Computed values

amorphous InGaZnO4 (cooled at 270 K/ps), O atom (neighbours Ga at 1.86 Å (which has 4 O), Zn at 2.06 Å (5 O), Zn at 2.13 Å (4 O), Zn at 2.15 Å (4 O); 2.4 Å from the defect) at interstitial H (charge 0; as H on metal; nearest metals Zn at 1.7 Å, Zn at 1.7 Å, Zn at 2.6 Å, Zn at 2.7 Å and Zn at 3.0 Å) by r2SCAN (remark: a learned potential made the glass; this form is never the stable one in HSE06) → A<sub>iso</sub>(¹⁷O) -36.0 MHz, oxygen-17 principal hyperfine parameter A of smallest magnitude -21.4 MHz, intermediate-magnitude principal value of the ¹⁷O hyperfine tensor -21.5 MHz, largest-magnitude ¹⁷O A-tensor principal component -65.1 MHz